Computed values

compound  case  functional  remark  energy relative to the polar Pca21 film [meV per formula unit]
vacancy-compensated Y-doped Pca2₁ HfO2, Y on 6.25% of cation sites and vacancies on 1.56% of O sites  +2% biaxial strain relative to the polar phase's (111) plane, lowest-energy orientation for this phase, one Hf30Y2O63 SQS cell  DFT (LDA)  not checked against measurements  0.0
tetragonal (P42/nmc) Hf0.5Zr0.5O2 with Ba on 3.12% of the cation sites and compensating vacancies on 1.56% of the O sites  clamped to the polar phase's (111) plane at +2% biaxial strain, in its own lowest orientation, one quasi-random Zr16Hf15BaO63 cell  DFT-PBEsol  the same calculation in r2SCAN+rVV10 missed its lab check; the tetragonal cell is distorted, and is tetragonal only on average  31.8